Simulation summary

wurtzite AlN in P63mc, Sc on Al's site next to a vacancy of Al, charge -2, spin 1/2, about C1 symmetry, nucleus: N with 4 Al at 1.89 to 1.90 Å, 2.89 Å from the atom with the most spin / DD-PBE0 on HSE06 geometries / ¹⁴N isotropic hyperfine coupling constant: 4.16 MHz / ¹⁴N anisotropic hyperfine constant b (A∥ = a + 2b): 2.02 MHz / ¹⁴N nuclear quadrupole coupling constant: -0.05 MHz / Voronoi spin population of the atom: 0.034 electrons